Simulation summary

Within r²SCAN on HSE06 geometries, a substitutional iridium impurity at the aluminum site (Ir_Al) in aluminum nitride (charge -2, spin 1, about C3v symmetry, nucleus: N with 3 Al at 1.82 to 1.83 Å and 1 Ir at 2.25 Å, 2.25 Å from the atom with the most spin, mean of 3 alike) is found to have a ¹⁴N nuclear quadrupole coupling constant of 1.29 MHz and a N↑ − N↓ in the atom's Voronoi cell of 0.094 electrons.
Fe on Ga's site next to Li on Ga's site in wurtzite GaN (space group P63mc) (charge -2, spin 5/2, about Cs symmetry, nucleus: N with 3 Ga at 1.93 to 1.94 Å and 1 Fe at 2.02 Å, 2.02 Å from the atom with the most spin) was studied in r²SCAN on HSE06 geometries, where its ¹⁴N nuclear quadrupole coupling constant equals -0.82 MHz and its N↑ − N↓ in the atom's Voronoi cell equals 0.157 electrons.
A substitutional nickel impurity at the boron site (Ni_B) in c-boron nitride (charge +1, spin 1, about Cs symmetry, nucleus: N with 3 B at 1.53 to 1.57 Å and 1 Ni at 1.77 Å, 1.77 Å from the atom with the most spin, mean of 2 alike) was studied in r²SCAN on HSE06 geometries, where its ¹⁴N nuclear quadrupole coupling constant equals 0.79 MHz and its N↑ − N↓ in the atom's Voronoi cell equals 0.205 electrons.